DFT results

compound & space group & system & method & remark & result \\
\hline
B4 ZnO & - & Pd at an interstitial site, using elemental reference phases for the atomic chemical potentials & r2SCAN with HSE06 band edges & a lower state may be missing; not checked against measurements & formation energy with the Fermi level at midgap 3.57 eV; lowest-formation-energy charge state at midgap 1 e \\
monoclinic ScAl$_7$N$_8$ & Cm & substitutional Hf impurity at the Al site, chemically ordered alloy, 2a site, 4 N neighbors, mean bond length 1.91 Å, elemental reservoirs & r2SCAN with HSE06 band edges & not checked against measurements & formation energy with the Fermi level at midgap 0.04 eV; lowest-formation-energy charge state at midgap 1 e \\
diamond cubic Si & Fd-3m & Cl on Si's site, with the pure elements as reservoirs & rev-vdW-DF2 with HSE06 band edges & not checked against measurements & formation energy with the Fermi level at midgap 2.11 eV; lowest-formation-energy charge state at midgap 1 e \\
anatase TiO$_2$ & - & substitutional Hf impurity at the Ti site, using elemental reference phases for the atomic chemical potentials & DFT-HSE06 & a hybrid suits this metal reservoir poorly; not checked against measurements & formation energy with the Fermi level at midgap -0.95 eV; lowest-formation-energy charge state at midgap 0.00 e; defect formation energy of the 0 charge state for E$_F$ at the valence band edge -0.95 eV \\
cubic MgO & Fm$\bar{3}$m & substitutional Re impurity at the Mg site, using elemental reference phases for the atomic chemical potentials & r2SCAN with HSE06 band edges & not checked against measurements & formation energy with the Fermi level at midgap 5.86 eV; lowest-formation-energy charge state at midgap 2 e \\
monoclinic Al$_7$BN$_8$ & Cm & substitutional Ta impurity at the B site, ordered alloy, chemical potentials referenced to the elemental phases & rev-vdW-DF2 with HSE06 band edges & not converged with the cell's size; not checked against measurements & formation energy with the Fermi level at midgap 0.08 eV; lowest-formation-energy charge state at midgap 2 e \\
monoclinic InAl$_7$N$_8$ & Cm & substitutional Si impurity at the In site, ordered alloy, chemical potentials referenced to the elemental phases & r2SCAN with HSE06 band edges & not checked against measurements & formation energy with the Fermi level at midgap -3.63 eV; lowest-formation-energy charge state at midgap 1 e \\
zinc-blende InSb & F$\bar{4}$3m & substitutional Mg impurity at the In site, using elemental reference phases for the atomic chemical potentials & r2SCAN+rVV10 with HSE06 band edges & an unsure finite-size correction; not checked against measurements & formation energy with the Fermi level at midgap 0.07 eV; lowest-formation-energy charge state at midgap -1 e \\